Calculated properties

We ran r2SCAN+rVV10//rev-vdW-DF2 on SiCl3CH3* → SiCl2CH3* + Cl* on the Si-terminated (10-11) surface of hexagonal MoSi2 (remark: not checked against measurements) and found that its reaction energy (each species adsorbed separately) is -0.81 eV.
When the reaction Si-O + NH3 → Si-NH2 + H-O of one molecule with one Si-O bond in organosilicate glass (SiCOH) with CH3/Si = 1 (Si22C22O33H66 model) (single typical site: bond length 1.62 Å, Si under attack with 3 O and 1 C neighbors, departing O with 2 Si neighbors and a bond angle of 150°) is calculated with PBE0-D3(BJ) on r2SCAN+rVV10 geometries (remark: the same calculation in r2SCAN+rVV10 missed its lab check on reaction energies; the glass is a bond-switching model), the reaction energy (from the free gas and the empty glass, negative if favourable) is 0.32 eV.
When the reaction Si-N + HBr → Si-Br + H-N of one molecule with one Si-N bond in amorphous SiN:H containing 20 at.% hydrogen (modeled as Si44N62H26) (single typical site: bond length 1.74 Å, Si under attack with 4 N neighbors, departing N with 3 Si neighbors and angles to the bond of 116° and 126°) is calculated with PBE0-D3(BJ) on r2SCAN+rVV10 geometries (remark: the same calculation in r2SCAN+rVV10 missed its lab check on reaction energies; the glass is a bond-switching model; the molecule splits at another bond first), the reaction energy (from the free gas and the empty glass, negative if favourable) is 0.88 eV.
When the reaction W-[C2H6Si]* + HfCl4 → W-HfCl3* + [C2H6Si]Cl* at a full inhibitor layer of dichlorodimethylsilane (bound by SiMe2Cl2 → SiC2H6* + 2 Cl*; 2.0 per nm²) on clean W(110) surface (1.48 nm² surface unit cell) is calculated with optB88-vdW//r2SCAN+rVV10 (remark: not checked against measurements), the reaction energy (from the separated reactants to the adsorbed products) is 0.86 eV.
When the reaction O-H* + HfCp2Cl2 → O-Hf(C5H5)Cl2* + CpH (HfCp2Cl2 = dichlorobis(cyclopentadienyl)hafnium) at a full inhibitor layer of acetic acid (bound by AcOH + OH* → C2H3O2* + H2O; 6.7 per nm²), less one molecule per cell, on amorphous HfO2 with 6.7 OH per nm² (1.19 nm² cell) is calculated with r2SCAN+rVV10 (remark: not checked against measurements; a surface atom is drawn up, over an unknown barrier; one patch of a glass that a learned potential made), the reaction energy (from the separated reactants to the adsorbed products) is -0.88 eV and the reaction energy (from the separated reactants to the separated products) is -0.46 eV.
We ran optB88-vdW//rev-vdW-DF2 on CHCHCHC* dissociation into CHCHC* and CH* on Ir(111) (remark: not checked against measurements) and found that its reaction energy (each species adsorbed separately) is -0.18 eV.
We ran rev-vdW-DF2 on the TiNF3(a) → TiF3(a) + N(a) step on the TiN(100) slab with a terminating layer of N and Ti atoms (remark: this method puts whole depositions too far uphill) and found that its reaction energy (each species adsorbed separately) is 2.60 eV.
When the reaction Sn (second layer) + Si (top layer) → Sn (top layer) + Si (second layer) (direct exchange between the top two layers; the two bonded atoms swap places directly, with no adatom or vacancy to help) on hydrogen-passivated silicon (001) 2×1 surface at −3.0% strain parallel to the surface (surface cell area 2.22 nm²) is calculated with RPBE//r2SCAN+rVV10 (remark: not checked against measurements), the reaction energy is -0.12 eV.
When the reaction Si-N + HF → Si-F + H-N of one molecule with one Si-N bond in Si2N2O glass (one site picked for a low product, d(Si–N) = 1.76 Å, CN(attacked Si) = 2 O + 2 N, CN(leaving N) = 3 Si, ∠Si–N–Si = 116° and 130° to this bond) is calculated with rev-vdW-DF2 on r2SCAN+rVV10 geometries (remark: the same calculation in r2SCAN+rVV10 missed its lab check on reaction energies; a learned potential made the glass; the molecule splits at another bond first; the attacked bond doesn't fully break), the reaction energy (from the free gas and the empty glass, negative if favourable) is -1.26 eV.
When the decomposition of surface-bound CH2N to surface-bound HCN and hydrogen adatom on Mo(111) is calculated with optB88-vdW//rev-vdW-DF2 (remark: not checked against measurements), the reaction energy (each species adsorbed separately) is -0.34 eV.
When breakdown of CHNCH2CH2N already adsorbed on Al/Ni-terminated NiAl(110) into NCH2CH2N* and CH* is calculated with RPBE//rev-vdW-DF2 (remark: not checked against measurements), the reaction energy (each species adsorbed separately) is -0.17 eV.
We ran r2SCAN+rVV10//rev-vdW-DF2 on the reaction Si2H6* + I* → SiH3SiH2* + HI* on Si-terminated ZrSi2(021) (axes c < a < b) (remark: not checked against measurements; a pose with a barely broken bond is lower) and found that its reaction energy (each species adsorbed separately) is 0.64 eV.
When the surface reaction Ta(NH2)I* → TaI* + NH2* on the N termination of ε-phase TaN(10-11) is calculated with optB88-vdW//rev-vdW-DF2 (remark: this method puts whole depositions too far uphill), the reaction energy (each species adsorbed separately) is -0.09 eV.
When the reaction Ir(CH2CHCH2)(CO)3* → Ir(CH2CHCH2)(CO)2* + CO* on Al/Ir-terminated IrAl(110) is calculated with optB88-vdW//rev-vdW-DF2 (remark: this method puts whole depositions too far uphill), the reaction energy (each species adsorbed separately) is -0.86 eV.
We ran r2SCAN+rVV10 on the reaction [C6H5N]H* + HfCpCl3 → [C6H5N]Hf(C5H5)Cl2* + HCl (HfCpCl3 = trichloro(cyclopentadienyl)hafnium) at a full inhibitor layer of aniline (bound by aniline → C6H6N* + ½ H2; 1.9 per nm²) on clean Ru(0001) surface (1.57 nm² surface unit cell) (remark: not checked against measurements; other bonds change too) and found that its reaction energy (from the separated reactants to the separated products) is -1.04 eV.
When the reaction [C2H5S]* + Ru(EtCp)2 → EtCp* + [C2H5S]Ru(EtCp) (Ru(EtCp)2 = bis(ethylcyclopentadienyl)ruthenium) at a full inhibitor layer of ethanethiol (bound by EtSH → C2H5S* + ½ H2; 6.1 per nm²), less one molecule per cell, on clean Cu(111) surface (1.48 nm² surface unit cell) is calculated with r2SCAN+rVV10 (remark: not checked against measurements), the reaction energy (from the separated reactants to the separated products) is 2.76 eV.
When the reaction O-H* + GeH4 → O-GeH3* + H2 on model SiOCH: methylated a-SiO2, 2.8 Si-CH3 nm⁻², 1.4 OH nm⁻² (1.45 nm² surface unit cell) is calculated with optB88-vdW//r2SCAN+rVV10 (remark: not checked against measurements; one patch of a glass that a learned potential made; the slab may have a lower form), the reaction energy (from the separated reactants to the adsorbed products) is -0.50 eV, the reaction energy (from the separated reactants to the separated products) is -0.41 eV and the desorption energy of the gaseous product is 0.09 eV.
We ran ωB97M-V//r2SCAN+rVV10 on the reaction O-H* + Ru(tmm)(CO)3 → O-Ru(CO)3(tmm·H)* (Ru(tmm)(CO)3 = tricarbonyl(trimethylenemethane)ruthenium) at a full inhibitor layer of butylphosphonic acid (bound by BuPO3H2 + OH* → PC4H10O3* + H2O; 4.5 per nm²), less one molecule per cell, on hydroxylated m-ZrO2(-111) surface (4.5 bridging OH/nm²) (1.33 nm² surface unit cell) (remark: not checked against measurements; the reference layer relaxed to a lower form) and found that its reaction energy (from the separated reactants to the adsorbed products) is 1.68 eV.
We ran r2SCAN+rVV10 on the reaction 2 As (top layer) → As2(g) + a dimer vacancy (desorption of a group V dimer) at the two atoms of one dimer (bare As and bare As) on clean GaAs(001) β2(2×4) (upper dimer, 2.55 nm² supercell) (remark: not checked against measurements; for the first to leave a perfect terrace) and found that its reaction energy (to the separated products) is 3.56 eV.
When SiH2OH* dissociation to SiHOH* + H* over the Ru/Si-terminated CsCl-type RuSi(110) slab is calculated with r2SCAN+rVV10//rev-vdW-DF2 (remark: not checked against measurements), the reaction energy (each species adsorbed separately) is 0.17 eV.
We ran RPBE//rev-vdW-DF2 on the reaction Ti(CH3)2Cp2* → Ti(cyclo[CCHCHCHCH])(CH3)2(Cp)* + H* on Si-terminated C54-TiSi2(111) (remark: this method puts whole depositions too far uphill) and found that its reaction energy (each species adsorbed separately) is 0.19 eV.
When the reaction Ni(CH2CHCH2)* → Ni(CH2CHCH)* + H* on Ni/Si-terminated NiSi(111) is calculated with optB88-vdW//rev-vdW-DF2 (remark: this method puts whole depositions too far uphill), the reaction energy (each species adsorbed separately) is -0.14 eV.
When the elementary step CH3CHCH3* → CH3CCH3* + H* on the Al-terminated (110) surface of γ-TiAl is calculated with optB88-vdW//rev-vdW-DF2 (remark: not checked against measurements), the reaction energy (each species adsorbed separately) is 0.13 eV.
We ran RPBE//r2SCAN+rVV10 on the reaction BCl3(g) → BCl2* + Cl* (dissociative adsorption) at two neighbouring top atoms (bare Si and bare Si) on otherwise H-covered Si(111) (1.15 nm² cell) (remark: not checked against measurements) and found that its reaction energy (from the separated reactants to the product) is -1.81 eV.
When the loss of one H atom from adsorbed CH3CHCH to the Hf/N-terminated HfN(100) surface, leaving CH2CHCH* and H* is calculated with RPBE//rev-vdW-DF2 (remark: not checked against measurements; the program warned about an electronic state), the reaction energy (each species adsorbed separately) is -0.04 eV.
We ran optB88-vdW//rev-vdW-DF2 on the decomposition of surface-bound N2H4 to surface-bound NH2NH and hydrogen adatom on Rh(211) (remark: not checked against measurements) and found that its reaction energy (each species adsorbed separately) is -0.33 eV.
When the reaction Al(CH3CH(CH2)CH3)I2* → Al(CH3CH(CH2)CH3)I* + I* on Al-terminated θ-CuAl2(001) is calculated with r2SCAN+rVV10//rev-vdW-DF2 (remark: this method puts whole depositions too far uphill), the reaction energy (each species adsorbed separately) is -0.08 eV.
We ran r2SCAN+rVV10 on the reaction MoCl5 → MoCl4* + Cl* at a full inhibitor layer of butanethiol (bound by BuSH + OH* → C4H9S* + H2O; 4.1 per nm²) on amorphous WO3 with 4.1 OH per nm² (a model of tungsten's native oxide) (1.46 nm² cell) (remark: not checked against measurements; one patch of a glass that a learned potential made) and found that its reaction energy (from the separated reactants to the adsorbed products) is -0.80 eV.
We ran r2SCAN+rVV10 on the reaction Ru(C6H6)(chd) → Ru(C6H6)* + chd (Ru(C6H6)(chd) = (benzene)(1,3-cyclohexadiene)ruthenium) on amorphous MoO3 with an OH density of 4.1 nm⁻², as a model of native Mo oxide (1.46 nm² surface unit cell) (remark: not checked against measurements; one patch of a glass that a learned potential made) and found that its reaction energy (from the separated reactants to the separated products) is -0.65 eV.
We ran r2SCAN+rVV10 on the reaction Si-CH3 + H2 → Si-H + CH4 of one molecule with one Si-CH3 bond in OSG (SiCOH) with one methyl group per three Si atoms (modeled as Si30C10O55H30) (attack at the Si of one SiO3C1 unit, 1.84 Å bond taken as typical, leaving C attached to 3 H and 1 Si at 111°, 111° and 111° to this bond) (remark: this method missed its lab check on reaction energies; the glass is a bond-switching model) and found that its reaction energy (from the free gas and the empty glass, with the by-product removed to the gas, negative if favourable) is 0.03 eV.
We ran rev-vdW-DF2//r2SCAN+rVV10 on the reaction [C4H9O3P]H* + MoO2Cl2 → [C4H9O3P]MoO2Cl* + HCl at a full inhibitor layer of butylphosphonic acid (bound by BuPO3H2 + OH* → PC4H10O3* + H2O; 5.4 per nm²), less one molecule per cell, on amorphous Al2O3 with 7.2×10¹⁴ OH/cm² (1.11 nm² surface unit cell) (remark: not checked against measurements; one patch of a glass that a learned potential made; the reference layer relaxed to a lower form; the slab has a lower form) and found that its reaction energy (from the separated reactants to the adsorbed products) is -0.20 eV and its reaction energy (from the separated reactants to the separated products) is -0.23 eV.
We ran RPBE//rev-vdW-DF2 on the surface reaction CCCCC_ads → CCCC_ads + C_ads on Si-terminated WSi2(112) in the tetragonal phase (remark: not checked against measurements; the surface itself rearranges) and found that its reaction energy (each species adsorbed separately) is 0.81 eV.